Simulation summary

Task: estimate the r²SCAN with semicore states result for an O atom (bonded to 2 In and 2 Zn at 1.98 to 2.19 Å) in InGaZnO4 in a low-density amorphous state at 5.53 g/cm³ (no defects, quench #1) (remark: such values missed their lab check; a learned potential made the glass).
Answer: NQCC C_Q for ¹⁷O -3.97 MHz

Task: estimate the GGA-PBEsol result for the Σ13 [001] STGB with a (510) boundary plane in FCC Al (remark: the same calculation in r2SCAN missed its lab check).
Answer: interfacial energy of the grain boundary 0.566 J m⁻²

Task: estimate the r²SCAN+rVV10 result for one NH3 molecule in organosilica glass (SiCOH) with Si:CH3 = 3:2 (model composition Si27C18O45H54) (one cell's bottleneck site, center-to-nearest-atom distance 2.18 Å in the unperturbed glass, closest contact pair H/H at 2.12 Å, evaluated at the saddle point) (remark: the glass is a bond-switching model).
Answer: harmonic wavenumber ν̃ of the highest-frequency guest mode in a rigid glass matrix 3600 1/cm, ω_harm of the guest (2nd highest mode, fixed host) 3570 1/cm, 3rd largest harmonic wavenumber of the guest species with the host immobilized 3460 1/cm, harmonic wavenumber ν̃ of the 4th highest guest mode in a rigid glass matrix 1650 1/cm, harmonic wavenumber ν̃ of the 5th highest guest mode in a rigid glass matrix 1640 1/cm and harmonic wavenumber ν̃ of the 6th highest guest mode in a rigid glass matrix 1040 1/cm

Q: What does PBEsol on r²SCAN geometries give for cobalt interstitial in amorphous CaMgSi2O6 (average of the lowest-energy sites of the cells) (remark: not checked against measurements; a learned potential made the glass; an electronic state is unsure; this method may prefer other sites)?
A: The (0/-1) acceptor level above the valence band is 3.38 eV.

Task: estimate the GGA-PBEsol result for ferroelectric orthorhombic (Pca2_1) Hf0.5Zr0.5O2 with 1.56% uncompensated oxygen vacancies (per O site) ((001) film, in-plane biaxial strain +2%, a single quasi-random Hf16Zr16O63 configuration) (remark: not checked against measurements).
Answer: mean static relative permittivity at constant strain 26.7, ε_⊥ (static, normal to the film plane, fixed strain) 26.6, mean optical dielectric constant 5.56, ε_a at fixed strain (static, long axis) 22.9, b-axis static k value at fixed strain 30.5 and ε_33^S (static, polar axis c) 26.6

Q: What does r2SCAN meta-GGA give for Ti-doped In2O3 (Ia-3, 6.25% of In sites substituted, 1.9×10²¹ cm⁻³) (charge-neutral periodic doping, site bonded to 6 oxygen atoms, cell fixed to the undoped r2SCAN lattice, dopant site symmetry 2, no spin-orbit interaction) (remark: not checked against measurements; another form is close in energy, and other methods may prefer it)?
A: The Fermi-surface spectral weight of the unfolded band is 69 %, the relative Ti weight in the band's Fermi-surface states is 17 % and the site-projected band weight at the Fermi surface (replaced atom, before doping) is 3.4 %.

Task: estimate the LC-ωPBE-D3(BJ)/SMD//B3LYP-D4 result for the cleavage of the Si–N bond by aqueous OH⁻ in the Si(NH2)3-NHCH3 cluster model of SiCN (3 extra explicit H2O, [etchant] = 1 M, associative pathway) (remark: this method missed its lab check).
Answer: reactant-complex free energy at 25 °C, referenced to the free reactants 26.4 kJ mol⁻¹, ΔG_TS1 relative to the sum of the isolated reactants (Si–O bond making, T = 25 °C) 82.6 kJ mol⁻¹, ΔG(INT1, adduct) at 25 °C relative to separated reactants 51.3 kJ mol⁻¹, Gibbs free energy of the second intermediate (adduct) relative to the separated reactants at 25 °C 30.0 kJ mol⁻¹ and Gibbs free energy of the product complex relative to the separated reactants at 25 °C -21.7 kJ mol⁻¹

Task: estimate the rev-vdW-DF2 result for COS on Ru(0001)-(1×1)-H with H in fcc hollow sites (molecular adsorption, coverage 0.99 nm⁻²) (remark: partly dissociated, with a bond stretched by over 18%; at best metastable, as a reacted form is lower in r2SCAN+rVV10).
Answer: shortest C_ads–Ru_surf bond distance 2.05 Å